DFT results

glassy InGaZnO₄, O atom (of a hydroxyl; neighbours Zn at 2.00 Å (which has 4 O), Zn at 2.15 Å (4 O), In at 2.18 Å (6 O); H at 0.979 Å; 0.98 Å from the defect) at interstitial H (charge +1; as a hydroxyl; nearest metals Zn at 2.5 Å, Zn at 2.5 Å, In at 2.6 Å, Zn at 2.7 Å and Ga at 3.1 Å) / DFT (r2SCAN) (remark: not checked against measurements; a learned potential made the glass; includes a lasting rearrangement of the glass; without the cell's charged background, about 0.2 eV higher per unit of positive charge; with the core hole its sign may differ) / initial-state ΔBE(O 1s) vs. the O mean in the defect-free film: 1.00 eV / O 1s binding energy shift in the initial-state approximation, relative to the same atom without the defect: 0.46 eV